Within WC, a two-dimensional crystal of SnO (uniaxial strain ε_yy = +1%, y in-plane and ⊥ shortest lattice vector) is found to have an EA of 3.02 eV.
Within HSE06@PBE, a sheet of InSe is found to have an EA of 4.02 eV.
Within GGA-PBE, a two-dimensional crystal of CoCl₂ (ε_xx = +4%, other strain components zero, x ∥ shortest lattice vector) is found to have an EA of 5.92 eV.
A two-dimensional crystal of ordered MgI₁.₂₅Br₀.₇₅ was studied in HSE06@PBE, where its EA equals 2.43 eV.
A two-dimensional crystal of GaIn₃Se₃S (biaxial strain ε_∥ = +0.75%) was studied in r²SCAN, where its EA equals 4.39 eV.
A two-dimensional crystal of ordered AlSe₀.₅S₀.₅ (lattice parameters set to Ga₂SeS values) was studied in HSE06@PBE (remark: doubtful), where its EA equals 3.72 eV.
A two-dimensional crystal of CrSBr (uniaxial strain ε_yy = +1.2%, y in-plane and ⊥ shortest lattice vector) was studied in GGA-PBE, where its EA equals 5.46 eV.
A sheet of SrSn3O4 was studied in HSE (remark: doubtful), where its EA equals 3.60 eV.
A two-dimensional crystal of MoTe₂ (biaxial strain ε_∥ = +1%) was studied in DFT-LDA, where its EA equals 4.03 eV.
Within GGA-PBEsol, a sheet of HfSn3S8 is found to have an EA of 5.86 eV.
Within GGA-PBEsol, a two-dimensional crystal of ordered SnS₁.₅Se₀.₅ (remark: doubtful) is found to have an EA of 5.55 eV.
Within r2SCAN+rVV10, a two-dimensional crystal of GaTe (lattice parameters set to GaSe values) is found to have an EA of 3.55 eV.
Within r²SCAN, a sheet of CaZnCl4 (+3% biaxial strain in its plane) is found to have an EA of 3.78 eV.
A sheet of SnSSe was studied in GGA-PBEsol, where its EA equals 5.33 eV.
A two-dimensional crystal of BiSb₃Se₂Te₄ was studied in DFT-LDA, where its EA equals 4.79 eV.
A sheet of CrOCl was studied in PBE+U, where its EA equals 5.26 eV.